Crystal	System	Method	Remark	Ru-C distance in the transition state (breaking bond) [Å]	Magnitude of the transition state's imaginary frequency (rigid slab) [cm-1]	Net Bader charge on the adsorbate in the transition state [e]	Zero-point correction to the forward barrier [eV]
reaction Ru(PhEt)(chd)* → Ru(chd)* + PhEt* on Ru(0001) precovered with 1.3 PhEt per nm²	1.59 nm² cell, PhEt: ethylbenzene, chd: 1,3-cyclohexadiene	rev-vdW-DF2	the saddle is mainly another motion than the bond's breaking	2.23	73	-0.44	-0.07
reaction Ru(acac)(CO)2* → Ru(acac)(CO)* + CO* on Al-terminated RuAl(100)	acac: acetylacetonate	rev-vdW-DF2	-	3.42	172	-3.18	-0.06